Simulation summary

Crystal & System & Method & Remark & Quadrupole coupling C_Q of ⁷¹Ga [MHz] \\
\hline
amorphous InGaZnO4 cooled from the melt at 3 K/ps & Ga atom (bonded to 4 O; 2.57 Å from the defect) at interstitial H (charge +1; as a hydroxyl; nearest metals Zn at 2.4 Å, Zn at 2.4 Å, In at 2.5 Å, Ga at 2.6 Å and Ga at 2.9 Å) & LAK on r2SCAN geometries & such values missed their lab check; a learned potential made the glass; includes a lasting rearrangement of the glass & -13.9 \\